At the r2SCAN+rVV10 level, the (112̄0) W₂TeSe₃ surface [R3m] shows a specific surface energy of 1.16 J/m².
According to r²SCAN, the (101̄1) Pt₃Sn surface [P6₃/mmc] has a specific surface energy of 1.42 J/m².
At the r²SCAN level, the (2 1 1) Pt₉ZnAl₁₇ surface [I4̄m2] shows a specific surface energy of 1.45 J/m².
According to r²SCAN, the (211) surface of Ag2Ru2O7 [Fd-3m] has a specific surface energy of 1.06 J/m².
At the r²SCAN level, the (0 0 1) HfSn₂O₆ surface [Pmmm] shows a specific surface energy of 1.35 J/m².
At the r²SCAN level, the (10-10) surface of Ti3TaO3N [P-62m] shows a specific surface energy of 2.06 J/m².
At the r²SCAN level, the (2 1 5) Li₄Sc₃Zr₇Ir₈Cu₃Sn₆Sb₄ surface [Pm] (remark: may be polar) shows a specific surface energy of 1.60 J/m².
According to r²SCAN, the (0 2 1) Na₁₁AgBiNb₃O₁₆ surface [Cm] (remark: may be polar) has a specific surface energy of 0.51 J/m².
At the r²SCAN level, the (0001) MnNi₂In₂ surface [P3̄m1] shows a specific surface energy of 1.03 J/m².
According to r2SCAN+rVV10, the (001) surface of Cs2HgCd2Te4 [Ibam] (remark: may be polar) has a specific surface energy of 0.65 J/m².
At the r²SCAN level, the (111) surface of Hf5Si4 [P41212] shows a specific surface energy of 2.17 J/m².
At the r2SCAN+U+rVV10 level, the (13-5) surface of Li2Mo2O7 [C2/c] shows a specific surface energy of 0.46 J/m².
At the r²SCAN level, the (001) surface of Nd9Pt26B10 [I4/mmm] shows a specific surface energy of 1.30 J/m².
At the r²SCAN level, the (2 0 1) ZnAs₂O₄ surface [P4₂/mbc] shows a specific surface energy of 0.37 J/m².
At the r²SCAN level, the (0 1 2) Tm₃Rh₂Ge₂ surface [Pbcm] shows a specific surface energy of 1.38 J/m².
At the GGA-PBEsol level, the (0001) RbHf₃N₄ surface [R3m] shows a specific surface energy of 0.29 J/m².
At the r²SCAN level, the (0001) Li₃Ti₃V₅Co₈Si₈ surface [R3m] (no spin) (remark: may be polar) shows a specific surface energy of 1.89 J/m².
According to r²SCAN, the (1 0 1) Hf₅Au₁₀Zn₃In₂ surface [I4/mmm] has a specific surface energy of 1.33 J/m².
At the r²SCAN level, the (112̄0) Co₃Be₂Al surface [P3̄m1] (no spin) shows a specific surface energy of 2.83 J/m².
At the r²SCAN level, the (1 1 4) Sr₂La₃In₂TaO₁₂ surface [P2₁/c] shows a specific surface energy of 1.05 J/m².
At the r²SCAN level, the (10-1) surface of La5Al3Ge3O18 [P-1] shows a specific surface energy of 1.27 J/m².
At the r²SCAN level, the (1 1 4) ScFe₂Co₄Pt₉ surface [P4/mmm] shows a specific surface energy of 1.84 J/m².
According to r²SCAN, the (0 0 1) CsK₂Ag₂H₄I₄F₅ surface [P4̄2m] has a specific surface energy of 0.27 J/m².
According to r²SCAN, the (1 0 1̄) FeCoP₂ surface [P2₁/m] (no spin) has a specific surface energy of 1.84 J/m².
According to r²SCAN, the (110) surface of HgAl2SiO6 [C2] has a specific surface energy of 0.90 J/m².
According to r²SCAN, the (1 0 0) Na₂Ba₄Ca₃MgB₆N₁₂ surface [C2/m] has a specific surface energy of 2.40 J/m².
According to r2SCAN+rVV10, the (101̄3) ArHgXe₃₄ surface [P6̄m2] has a specific surface energy of 0.07 J/m².
According to r²SCAN, the (1 1 2) Lu₂MgPtO₆ surface [P2₁/c] has a specific surface energy of 1.72 J/m².
According to r²SCAN, the (10-11) surface of ThGe [P63/mmc] has a specific surface energy of 1.34 J/m².
According to r²SCAN, the (3 1 0) CaHfO₃ surface [Im3̄] has a specific surface energy of 1.46 J/m².
According to r2SCAN+rVV10, the (0 0 1) PtAg₂ surface [Cmcm] has a specific surface energy of 1.43 J/m².
At the r²SCAN level, the (0 1 0) GeSBrCl surface [Pna2₁] shows a specific surface energy of 0.03 J/m².